WCu7 (space group Fm-3m) by DFT (r2SCAN) → formation energy from the elements 0.36 eV/atom
Sc2SiO (space group R-3m) by LAK (remark: doubtful: it includes the strain energy of another functional's geometry) → formation energy from the elements -1.72 eV/atom
SrP (space group C2/m) by DFT-LDA (remark: doubtful: it includes the strain energy of another functional's geometry) → formation energy from the elements -0.89 eV/atom
Y$_4$IrTe$_3$ (space group Cmmm, #65) by r2SCAN+rVV10 (remark: doubtful: it includes the strain energy of another functional's geometry) → formation energy from the elements -1.43 eV/atom
TaMoCo$_3$Ni$_3$ (space group Amm2, #38) by DFT (PBEsol) → formation energy from the elements -0.22 eV/atom
Hf2ZrSnSe8 (space group C2/m) by BEEF-vdW (remark: doubtful: it includes the strain energy of another functional's geometry) → formation energy from the elements -1.03 eV/atom
Fe$_2$Pd$_4$SeS$_3$ (space group Cm, #8) by PET-OMat-S (machine-learned potential) → formation energy from the elements -0.30 eV/atom
NiAu$_5$Ga$_2$Bi$_2$ (space group P3m1, #156) by DFT (PBEsol) → formation energy from the elements -0.02 eV/atom
V$_2$Mo$_3$ (space group R-3m, #166) by MACE-MPA-0 (machine-learned potential) → formation energy from the elements -0.13 eV/atom
Ga$_2$AlN$_3$ (space group C222, #21) by GAM → formation energy from the elements -0.36 eV/atom
Hf$_3$Ti$_3$CoSb$_2$ (space group P-62m, #189) by rSCAN → formation energy from the elements -0.46 eV/atom
CoTeBr (space group P2$_1$/m, #11) by DFT-LDA (remark: doubtful: it includes the strain energy of another functional's geometry) → formation energy from the elements -0.39 eV/atom
CoMn (space group Pnma, #62) by MACE-MPA-0 (machine-learned potential) → formation energy from the elements 0.00 eV/atom
MgCd$_3$Zn$_2$Se$_6$ (space group P3m1, #156) by hybrid DFT (HSE06) → formation energy from the elements -0.89 eV/atom
Sr$_4$Rh$_2$Au$_2$CN (space group I4/mmm, #139) by MACE-MPA-0 (machine-learned potential) → formation energy from the elements -0.49 eV/atom
Y3FeInS7 (space group P63) by DFT (PBEsol) → formation energy from the elements -1.50 eV/atom
MgLaNi$_2$P$_2$ (space group P-3m1, #164) by hybrid DFT (HSE06) → formation energy from the elements -1.00 eV/atom
Ti$_3$Ir$_2$PdGaAl$_2$ (space group Amm2, #38) by DFT-LDA (remark: doubtful: it includes the strain energy of another functional's geometry) → formation energy from the elements -0.83 eV/atom
Pb$_5$SnS$_6$ (space group C2/m, #12) by DFT (PBEsol) → formation energy from the elements -0.54 eV/atom
MgCuS$_2$ (space group P3m1, #156) by DFT-LDA → formation energy from the elements -0.77 eV/atom
FeNi$_3$B$_4$ (space group Pmm2, #25) by MACE-MPA-0 (machine-learned potential) → formation energy from the elements -0.25 eV/atom
C$_6$H$_4$BrNO (space group P2$_1$, #4) by rVV10 → formation energy from the elements -0.03 eV/atom
W$_3$MoCu$_2$Ru$_{10}$ (space group P4/mmm, #123) by DFT (PBEsol) → formation energy from the elements 0.09 eV/atom
Rh$_4$NiCu (space group P3m1, #156) by DFT-LDA → formation energy from the elements 0.10 eV/atom
ScZrP$_2$ (space group Imma, #74) by MS-B86bl (remark: doubtful: it includes the strain energy of another functional's geometry) → formation energy from the elements -1.48 eV/atom
TiCoB$_2$ (space group P2$_1$/c, #14) by DFT (PBEsol) → formation energy from the elements -0.60 eV/atom
ScAuV2O7 (space group C2) by DFT (PBEsol) → formation energy from the elements -2.31 eV/atom
LaTaSbO6 (space group P312) by DFT-LDA (remark: doubtful: it includes the strain energy of another functional's geometry) → formation energy from the elements -2.80 eV/atom
HfSnS$_2$Te$_2$ (space group Imma, #74) by DFT-LDA (remark: doubtful: it includes the strain energy of another functional's geometry) → formation energy from the elements -0.65 eV/atom
CaMg2Co (space group Cmcm) by DFT (PBEsol) → formation energy from the elements 0.09 eV/atom
InSbSe$_2$ (space group C2/c, #15) by MACE-MPA-0 (machine-learned potential) → formation energy from the elements -0.23 eV/atom
Cu$_2$Te (space group P4/nmm, #129) by r2SCAN+D3(BJ) → formation energy from the elements 0.05 eV/atom; vs measured: Cu2Te (phase not stated): formation enthalpy = -10 kcal/mol (298 K)